Task: estimate the DFT (r2SCAN) result for the (110) surface of Ag2CuGeS4 [I-4] (ending in S over AgGe).
Answer: work function φ 5.6 eV

Task: estimate the DFT (r2SCAN) result for Na4AuTl(010) surface [Fmmm] (a half layer of Na2Tl2 termination above 3 Na).
Answer: work function φ 2.8 eV

Task: estimate the DFT (r2SCAN) result for BaCaAg(010) surface [P21/c] (Ca termination above Ba).
Answer: work function φ 2.5 eV

Task: estimate the DFT (r2SCAN) result for Pt5Al3(010) surface [Pbam] (Pt termination above Al).
Answer: work function φ 4.8 eV